Simulation summary

r²SCAN+rVV10 gives the (001) surface of LuZrSb (I4/mmm) a surface formation energy of 1.09 J m⁻².